Computed values

bare Si(100), with buckled dimers (p(2×2)) versus amorphous Si2N2O with 1.7 NH2, 3.4 OH and 3.4 NH per nm², initial uptake of SiH4 with no inhibitor, precursor pressure of 10 Pa by transition-state theory on optB88-vdW//r2SCAN+rVV10 (no better than guessing on published processes) (remark: r2SCAN+rVV10 missed its lab check on sticking probabilities; first steps on ideal surfaces, not a film's selectivity; one patch of a glass that a learned potential made; the limits are for a further step that takes 1 s or no time; the slab has a lower form; this approach missed its lab check on selectivity) => log10(uptake rate on bare Si / uptake rate on Si2N2O) at 600 °C (lower bound) 5.1, upper bound on log10 of the ratio of the uptake rate on bare Si to that on Si2N2O at 600 °C 6.2